Computed values

Formula  Case  Functional  E_kin,⊥(Si(NH2)) at t = 5.92 fs [eV]  E_kin,⊥(Si(NH2)) at t = 11.97 fs [eV]  E_kin,⊥(Si(NH2)) at t = 19.59 fs [eV]  E_kin,⊥(Si(NH2)) at t = 29.4 fs [eV]  E_kin,⊥(Si(NH2)) at t = 40.43 fs [eV]  E_kin,⊥(Si(NH2)) at t = 52.43 fs [eV]
β-phase Si3N4(10-10) functionalized with 4.5 NH2 nm⁻² and 4.5 NH nm⁻²  recoil ejection of Si(NH2) from the surface, 18.95 eV of recoil energy imparted along the outward normal to the entire Si(NH2) moiety, attached via 3 Si–N bonds with its Si lying 2.23 Å beneath the topmost atom, 1.32 nm² simulation cell, 0 K, single run  r2SCAN molecular dynamics  16.59  12.14  7.61  5.15  4.52  3.76